DFT results

1. Ni5Ir2GaSi2 (P4/mbm): r2SCAN meta-GGA EFG asymmetry (Si) 0.21